Computed values

Q: What does harmonic transition-state theory on r2SCAN+rVV10//rev-vdW-DF2 give for the reaction Cu(P(CH3)3)(acac)* + O* → Cu(CH3C(O)CHC(CH2)O)(P(CH3)3)* + OH* on Cu(111) (acac: acetylacetonate) (remark: the same calculation in rev-vdW-DF2 missed its lab check on barriers)?
A: The common logarithm of the rate constant of the forward reaction in s⁻¹ per site, at 200 °C and unit coverages is 8.9, the common logarithm of the rate constant of the forward reaction in s⁻¹ per site, at 300 °C and unit coverages is 9.5, the common logarithm of the rate constant of the forward reaction in s⁻¹ per site, at 400 °C and unit coverages is 9.9 and the log10 of the reverse rate constant in s⁻¹ at 300 °C, per site at unit coverages is 5.9.

Task: estimate the harmonic transition-state theory on RPBE//rev-vdW-DF2 result for the elementary step SiHI* → SiH* + I* on the Si-terminated (011) surface of IrSi (axes b < a < c).
Answer: 200 °C forward rate constant, log10(k/s⁻¹) 8.7, 300 °C forward rate constant, log10(k/s⁻¹) 9.4, 400 °C forward rate constant, log10(k/s⁻¹) 9.9 and log10 of the reverse rate constant in s⁻¹ at 300 °C, per site at unit coverages 8.4

Q: What does harmonic transition-state theory on RPBE//rev-vdW-DF2 give for the conversion of adsorbed CH3CH and adsorbed oxygen into adsorbed CH3C and adsorbed OH on Rh(211)?
A: The common logarithm of the rate constant of the forward reaction in s⁻¹ per site, at 200 °C and unit coverages is -1.4, the common logarithm of the rate constant of the forward reaction in s⁻¹ per site, at 300 °C and unit coverages is 1.1, the common logarithm of the rate constant of the forward reaction in s⁻¹ per site, at 400 °C and unit coverages is 2.9 and the log10 of the reverse rate constant in s⁻¹ at 300 °C, per site at unit coverages is -4.1.

Q: What does harmonic transition-state theory on RPBE//rev-vdW-DF2 give for the reaction CH2OH* → CHOH* + H* on Ru(10-11)?
A: The 200 °C forward rate constant, log10(k/s⁻¹) is 10.4, the 300 °C forward rate constant, log10(k/s⁻¹) is 10.9, the 400 °C forward rate constant, log10(k/s⁻¹) is 11.2 and the log10 of the reverse rate constant in s⁻¹ at 300 °C, per site at unit coverages is 7.3.

Task: estimate the harmonic transition-state theory on RPBE//rev-vdW-DF2 result for *MoO(NH2) → *Mo(NH)(OH) on β-Mo2N(001) (Mo/N termination) (remark: a much lower path may exist).
Answer: 200 °C forward rate constant, log10(k/s⁻¹) -14.4, 300 °C forward rate constant, log10(k/s⁻¹) -9.6, 400 °C forward rate constant, log10(k/s⁻¹) -6.3 and log10 k_b(300 °C) in s⁻¹, backward reaction -4.9

Task: estimate the harmonic transition-state theory on r2SCAN+rVV10//rev-vdW-DF2 result for the reaction Cu(Cp)* + H* → Cu* + CpH* on Al-terminated θ-CuAl2(001) (remark: the same calculation in rev-vdW-DF2 missed its lab check on barriers; the saddle is only one stage's, and another may be higher; DFT didn't follow the whole path).
Answer: common logarithm of the rate constant of the forward reaction in s⁻¹ per site, at 200 °C and unit coverages 3.5, common logarithm of the rate constant of the forward reaction in s⁻¹ per site, at 300 °C and unit coverages 5.0 and common logarithm of the rate constant of the forward reaction in s⁻¹ per site, at 400 °C and unit coverages 6.1

Task: estimate the harmonic transition-state theory on r2SCAN+rVV10//rev-vdW-DF2 result for the splitting of surface-bound OH into adsorbed hydrogen and oxygen atoms on Al/Ni-terminated NiAl(110) (remark: the same calculation in rev-vdW-DF2 missed its lab check on barriers).
Answer: 200 °C forward rate constant, log10(k/s⁻¹) 3.9, 300 °C forward rate constant, log10(k/s⁻¹) 5.4, 400 °C forward rate constant, log10(k/s⁻¹) 6.5 and log10 of the reverse rate constant in s⁻¹ at 300 °C, per site at unit coverages 1.1

Task: estimate the harmonic transition-state theory on RPBE//rev-vdW-DF2 result for the reaction IrCp(CO)* → Ir(CO)* + (Cp)* on Al/Ir-terminated IrAl(110).
Answer: 200 °C forward rate constant, log10(k/s⁻¹) 0.5, 300 °C forward rate constant, log10(k/s⁻¹) 2.7, 400 °C forward rate constant, log10(k/s⁻¹) 4.2 and log10 of the reverse rate constant in s⁻¹ at 300 °C, per site at unit coverages 8.5

Task: estimate the harmonic transition-state theory on RPBE//rev-vdW-DF2 result for the loss of one H atom from adsorbed CH2C(C)CH to the Mo(111) surface, leaving CHC(C)CH* and H*.
Answer: 200 °C forward rate constant, log10(k/s⁻¹) 5.2, 300 °C forward rate constant, log10(k/s⁻¹) 6.5, 400 °C forward rate constant, log10(k/s⁻¹) 7.5 and log10 of the reverse rate constant in s⁻¹ at 300 °C, per site at unit coverages 4.2

Task: estimate the harmonic transition-state theory on r2SCAN+rVV10//rev-vdW-DF2 result for the elementary step Al(CH3)* → Al* + CH3* on the (0001) surface of cobalt (remark: the same calculation in rev-vdW-DF2 missed its lab check on barriers).
Answer: 200 °C forward rate constant, log10(k/s⁻¹) -1.2, 300 °C forward rate constant, log10(k/s⁻¹) 1.0, 400 °C forward rate constant, log10(k/s⁻¹) 2.5 and log10 of the reverse rate constant in s⁻¹ at 300 °C, per site at unit coverages 8.5

Q: What does harmonic transition-state theory on RPBE//rev-vdW-DF2 give for the reaction Ta(NH3)F3* → Ta(NH2)(HF)F2* on N-terminated ε-TaN(10-11) (remark: the saddle has no imaginary mode on a rigid slab; a lower path, on which other bonds change too, may exist)?
A: The 200 °C forward rate constant, log10(k/s⁻¹) is -7.4, the 300 °C forward rate constant, log10(k/s⁻¹) is -3.8, the 400 °C forward rate constant, log10(k/s⁻¹) is -1.3 and the log10 k_b(300 °C) in s⁻¹, backward reaction is 6.7.

Q: What does harmonic transition-state theory on r2SCAN+rVV10//rev-vdW-DF2 give for the reaction Ti(NH3)(Cp)* → Ti(Cp)* + NH3* on N/Ti-terminated TiN(100) (remark: the same calculation in rev-vdW-DF2 missed its lab check on barriers; the saddle has no imaginary mode on a rigid slab)?
A: The 200 °C forward rate constant, log10(k/s⁻¹) is 8.4, the 300 °C forward rate constant, log10(k/s⁻¹) is 9.2, the 400 °C forward rate constant, log10(k/s⁻¹) is 9.8 and the log10 of the reverse rate constant in s⁻¹ at 300 °C, per site at unit coverages is 9.2.